{"compound": "SnTe3", "space_group": "P4/mmm", "system": "(110) surface, 12.6 Å film", "method": "DFT (PBEsol)", "remark": "doubtful", "density of states within about 0.2 eV of the Fermi level [states/eV per atom]": 0.420}
{"compound": "Ag11CuSn3Sb", "space_group": "Pmm2", "method": "DFT (r2SCAN)", "lattice constant a [Å]": 4.783, "lattice constant b [Å]": 11.87, "lattice constant c [Å]": 5.239}
{"compound": "HoCuAs2", "space_group": "P4/nmm", "method": "DFT (r2SCAN)", "density of states within about 0.2 eV of the Fermi level [states/eV per atom]": 0.301, "spin polarisation near the Fermi level [%]": -25.35, "largest spin moment on one atom [μB]": 3.832}
{"compound": "IrAl3", "space_group": "Cmcm", "system": "(001)-oriented surface, slab thickness = 4.2 Å", "method": "MS-B86bl", "remark": "doubtful: it includes the strain energy of another functional's geometry", "surface energy [J/m²]": 1.9}